| compound | space group | system | functional | remark | γ$_{surf}$ [J/m2] | experiment |
|---|---|---|---|---|---|---|
| Ni$_{2}$TlS$_{2}$ | I4/mmm | (101) surface, 10.7-Å-thick slab | DFT (LDA) | doubtful: it includes the strain energy of another functional's geometry | 0.60 | - |
| ordered PbS$_{0.2}$Se$_{0.8}$ | I4/mmm | (110) surface, 6.1-Å-thick slab | PW91 | doubtful: it includes the strain energy of another functional's geometry | 0.17 | - |
| ordered Hf$_{0.5}$Ti$_{0.5}$O$_{2}$ | Pc | (010) surface, 4.9-Å-thick slab | DFT (LDA) | - | 1.05 | - |
| Mg3P2 | P-3m1 | (11-20) surface, 10.3 Å film | DFT-PBEsol | - | 0.96 | - |
| D022 NbAl$_{3}$ | - | (100) surface, 3.8-Å-thick slab | PET-MAD-S 1.6 (machine-learned potential) | - | 2.11 | - |
| YNbO4 | P2/c | (001) surface, 7.9 Å film | DFT-r2SCAN | - | 1.04 | - |
| HfSnO$_{4}$ | Cmmm | (010) surface, 6.9-Å-thick slab | DFT-PBE | - | 0.88 | - |
| WIrO$_{4}$ | Cmmm | (100) surface, 9.8-Å-thick slab | DFT-PBEsol | - | 1.91 | - |
| Na$_{2}$HgO$_{2}$ | I4/mmm | (110) surface, 9.8-Å-thick slab | DFT-PBE | - | 0.22 | - |
| Hg5Se2Te3 | R3m | (11-20) surface, 9.2 Å film | Stillinger-Weber (force field) | - | 0.44 | - |
| Cs$_{2}$NaScF$_{6}$ | Fm$\bar{3}$m | (110) surface, 12.1-Å-thick slab | DFT (LDA) | - | 0.48 | - |
| LiH | Fm$\bar{3}$m | (001) surface, 10.1-Å-thick slab | SevenNet-0 (machine-learned potential) | - | 0.11 | - |
| Ga$_{2}$AlP$_{3}$ | Imm2 | (100) surface, 7.7-Å-thick slab | RPBE+D3 | - | 0.96 | - |
| Hf$_{2}$Ag | I4/mmm | (001) surface, 11.8-Å-thick slab | SevenNet-l3i5 (machine-learned potential) | - | 2.15 | - |
| breithauptite (NiSb) | P63/mmc | (10-10) surface, 6.9 Å film | DFT (LDA) | - | 1.34 | - |
| Fe | Fm$\bar{3}$m | (001) surface, 3.4-Å-thick slab | DFT-r2SCAN | doubtful: it includes the strain energy of another functional's geometry | 3.56 | Fe (phase not stated): mean surface energy = 2 J/m² (at elevated temperature) |